Within PBE, InGa2AlS6 (R3, #146) is found to have a directionally averaged hole effective mass (harmonic mean) of 0.635 m_e.